Simulation summary

When CeOs$_{2}$B$_{2}$ (Fddd, #70) is calculated with GGA-PBE, the E$_{f}$ is -0.46 eV/atom.